Compound; Space group; System; Functional; Remark; Result
4H-SiC; P63mc; vacancy of C next to a vacancy of Si, on the hexagonal site of Si and the quasi-cubic site of C, net spin 2 μB at charge 0 and 1 μB at charge -1, in a metastable form at charge -1; HISS; "the spin is unsure; this method missed its lab check"; "charge-state transition level (0/−1) referenced to the VBM 2.34 eV; charge-state transition level (0/−1) under the CBM 1.34 eV"
gas-phase electron-impact dissociative ionization CuO + e⁻ → O⁺ + Cu + 2e⁻; -; -; ωB97M-V//ωB97X-D3(BJ); not checked against measurements; thermodynamic energy threshold E_thr at 0 K 16.63 eV
decomposition of chemisorbed or physisorbed SiCl2 to surface-bound SiCl and Cl on Co/Si-terminated CoSi(100); -; -; harmonic transition-state theory on RPBE//rev-vdW-DF2; the saddle has no imaginary mode on a rigid slab; "log10 of the forward rate coefficient in s⁻¹ at 200 °C 10.5; log10 of the forward rate coefficient in s⁻¹ at 300 °C 10.8; log10 of the forward rate coefficient in s⁻¹ at 400 °C 11.1; log10 of the reverse rate coefficient in s⁻¹ per surface site at 300 °C, for unit coverages of the reacting species 10.6; log10 of the reactive sticking probability at 300 °C 0.0"
reaction 1/2 Co2(CO)8(g) → Co(s) + 4 CO(g); -; -; rev-vdW-DF2; this method missed its lab check, putting depositions too far uphill; "reaction energy (electronic) 3.22 eV; Gibbs free energy of reaction at 200 °C and 1 bar partial pressure of each gas 0.56 eV; Gibbs free energy of reaction at 300 °C and 1 bar partial pressure of each gas 0.05 eV; Gibbs free energy of reaction at 400 °C and 1 bar partial pressure of each gas -0.44 eV"
Me-amd adsorbed on Al/Co-terminated CoAl(110); -; Me-amd: N,N'-dimethylacetamidinate; RPBE//rev-vdW-DF2; the same calculation in rev-vdW-DF2 missed its lab check; ΔE_form with CH4, NH3 and H2 gases as the energy reference 4.90 eV
aqueous Si(OH)2O(SiH2O) + H3PO4 ring-opening reaction (Si–O scission at Si(OH)2-O, cluster model of strained SiO2); -; 3 additional explicit water molecules, 1 M etchant, associative pathway, not the lowest path found; ωB97M-V/SMD//B3LYP-D4; this method missed its lab check; largest free energy barrier at 25 °C measured from the reactants or any preceding minimum 37.2 kJ/mol
gaseous HfHF3⁺; -; doublet, cation of: trifluorohydridohafnium; ωB97X-D3(BJ); -; "Hirshfeld charge of the hafnium atom 1.34 e; Hirshfeld charge of the hydrogen atom 0.22 e; Hirshfeld charge q(F) per atom -0.19 e; net Hirshfeld spin population at the Hf site 0.24; net Hirshfeld spin population at the H site 0.76; Hirshfeld spin population per F atom 0.00"
gaseous ScHCl2⁺; -; doublet, rearranged, cation of: dichlorohydridoscandium; ωB97X-D3(BJ); -; "lowest Hirshfeld spin population on a single Cl atom 0.00; highest Hirshfeld spin population among the chlorine atoms 0.01"
H interstitial near the interfaces of Hf0.5Zr0.5O2 on SiO2 on Si(001); -; 6.5 Å deep in the Si from interface 1, upper Si(001) surface facing SiO2, bonds to 2 Si at charge +1 vs. 1 Si at charge -1; HSE06; one site in one model; "total spin moment in charge state -1 0.00 μ_B; minimum bond length at the H atom (H–Si bond), charge state -1 1.723 Å; IAO charge of the H atom, charge state -1 -0.25 e"
Al–Br scission in adsorbed Al(CH3CH(CH2)CH3)2Br yielding surface-bound Al(CH3CH(CH2)CH3)2 and Br fragments on Al-terminated γ-TiAl(110); -; -; harmonic transition-state theory on rev-vdW-DF2; this method missed its lab check on barriers; "log10 of the forward rate coefficient in s⁻¹ at 200 °C 11.1; log10 of the forward rate coefficient in s⁻¹ at 300 °C 11.4; log10 of the forward rate coefficient in s⁻¹ at 400 °C 11.5; log10 of the reverse rate coefficient in s⁻¹ per surface site at 300 °C, for unit coverages of the reacting species 11.2; log10 of the reactive sticking probability at 300 °C 0.0"
[CrF2(OH)3(H2O)]2− in water; -; geometry: octahedral, multiplicity: 4; B3LYP-D4/C-PCM with 12 explicit outer waters; -; "Cr–F bond length (avg.) 1.966 Å; mean Cr–O(hydroxido) bond length 1.966 Å; average Cr–O_w bond distance 2.120 Å; total number of HBs donated to the outer solvating waters 5; number of H-bonds accepted from outer-shell waters 10"
gaseous MoH2F2⁻; -; quartet, anion of: difluorodihydridomolybdenum; ωB97X-D3(BJ); a ground state's spin is unsure; "Hirshfeld charge of the molybdenum atom 0.28 e; Hirshfeld charge q(H) per atom -0.22 e; Hirshfeld charge q(F) per atom -0.42 e; net Hirshfeld spin population at the Mo site 2.72; Hirshfeld spin population per H atom 0.04; Hirshfeld spin population per F atom 0.10"